Computed values

[HSE] interstitial O near the interface of amorphous ZrO2 on amorphous Al2O3, 1.5 Å into the amorphous Al2O3 from interface 1, bonded to 1 Al + 3 Zr at charge +2, bonded to 3 Al + 1 Zr at charge -2 (remark: one site in one model; the defect moves or rebonds away from this site; its depth differs with its charge; this method missed its lab check): U_eff = E(q+1) + E(q−1) − 2E(q) at q = +1 = -1.02 eV
[r²SCAN] As substituting for Si at the (114)[1-10] symmetric tilt grain boundary in C11b MoSi2, substituting on the most open Si site, one solute atom per 0.81 nm² (remark: not checked against measurements): segregation energy relative to a substitutional site in bulk MoSi2 (negative = favorable segregation) = -0.37 eV
[harmonic transition-state theory on r2SCAN+rVV10//rev-vdW-DF2] Mo(OH)Cl4* dissociation to MoCl4* + OH* on Mo5Si3(110)-Si (remark: the same calculation in rev-vdW-DF2 missed its lab check on barriers; a bond is so stretched that an adsorbate may be little more than its pieces): log10 of the backward rate constant in site⁻¹ s⁻¹ at 300 °C and unit coverages = 6.5
[r2SCAN+rVV10//rev-vdW-DF2] HCHO(a) → CH2(a) + O(a) on Rh(111) precovered with 1.3 hexafluoroacetylacetonato ligands/nm², 1.57 nm² cell, hfac: hexafluoroacetylacetonate (remark: the same calculation in rev-vdW-DF2 missed its lab check on clean surfaces' barriers; the slab's lower magnetic state isn't used): activation energy from the adsorbed reactant = 1.15 eV, reverse reaction barrier with respect to separately adsorbed products = 1.46 eV
[HISS] interstitial O near the interface of amorphous HfO2 on amorphous InGaZnO4, 0.0 Å into the amorphous HfO2 from interface 1, bonded to 2 O at charge +2, bonded to 1 Ga + 1 Hf + 1 Zn at charge -2 (remark: one site in one model; includes a wider rearrangement of the stack; the defect moves or rebonds away from this site; not converged with the cell's size; its depth differs with its charge; the same calculation in HSE06 missed its lab check): U_eff = E(q+1) + E(q−1) − 2E(q) at q = -1 = -3.68 eV
[RPBE on r2SCAN geometries] RhSi (space group Pnma), Ag solute, chemical-potential range limited by precipitation of the pure elements or by vacancies forming spontaneously, without other compounds as competing phases (remark: the same calculation in r2SCAN missed its lab check): activation energy for Si-vacancy-mediated diffusion at equilibrium under Rh-rich conditions, referenced to the most stable site = 1.58 eV, activation energy for Si-vacancy-mediated diffusion at equilibrium under Si-rich conditions, referenced to the most stable site = 5.79 eV
[rev-vdW-DF2] AlCl3 on the Al-terminated (110) surface of Al3Ta precovered with 8.6 F/nm², 1.4 nm² of surface per periodic cell (remark: the surface itself rearranges): nearest-neighbour Cl_ads–Al_surf distance = 2.52 angstrom, maximum Al-Cl bond length within the adsorbate = 2.23 angstrom
[RPBE//rev-vdW-DF2] reaction CoCp2(g) + 20/3 O3(g) → Co(s) + 10 CO2(g) + 5 H2(g) (remark: this method missed its lab check, putting depositions too far uphill): ΔEel for the reaction = -50.45 eV, ΔG at 200 °C with each gas at 1 bar = -55.23 eV, ΔG at 300 °C with each gas at 1 bar = -56.13 eV, ΔG at 400 °C with each gas at 1 bar = -57.02 eV
[rev-vdW-DF2] β-Si3N4(0001) with NH2 and NH coverages of 6.0 and 6.0 nm⁻², band of the N-H stretch of weakly hydrogen-bonded NH bonded to two Si (one mode per cell) at the reacting site before the step N-HfCl3* + N2H4 → N-HfCl2(NHNH2)* + HCl (earlier: HfCl4 binds at N-H and loses Cl as HCl), cell covering 1.5 square nanometres: mean length of the bonds involved in the stretch = 1.034 angstrom
[HSE06 on r2SCAN geometries] Ga-Zn-O in the amorphous phase (Ga:Zn at. ratio 1:1), Zn atom (bonded to 4 O; 2.39 Å from the defect) at interstitial H (charge +1; as a hydroxyl; nearest metals Zn at 2.4 Å, Ga at 2.4 Å, Zn at 2.4 Å, Ga at 2.6 Å and Zn at 3.0 Å) (remark: such values missed their lab check; a learned potential made the glass; the sign means little, as η is near 1): ⁶⁷Zn quadrupole coupling constant (C_Q) = -22.4 MHz
[r2SCAN-D4/SMD//B3LYP-D4] aqueous oxidation of the Ge-Ge bond of GeH-Ge at a corner of a ten-atom cage cut from germanium and capped with H, as on a (111) face (a cluster model of germanium) by H2O2, etchant conc. 1 M, single-step oxidation, 3 added explicit H₂O (remark: this method missed its lab check): free energy of the pre-reaction complex with respect to the isolated reactants at 25 °C = 25.4 kJ/mol, ΔG‡ (separated-reactant reference), 2 Ge-O bonds form while Ge-Ge and O-O break and 4 H transfer, 25 °C = 107.7 kJ/mol, ΔG(separated reactants → product complex) at 25 °C = -309.8 kJ/mol
[optB86b-vdW on r2SCAN geometries] Pd2Si (space group P-62m), Be diffusing by the vacancy mechanism, substitutional on the Pd site, paired with a Pd vacancy, chemical potentials limited by the elemental phases or spontaneous vacancy formation, competing compounds neglected (remark: the same calculation in r2SCAN missed its lab check; the whole cell distorts, so it may depend on the cell's size; diffusion in real samples may be far faster): Pd-rich activation energy for diffusion via equilibrium vacancies = 2.45 eV, Si-rich activation energy for diffusion via equilibrium vacancies = 1.44 eV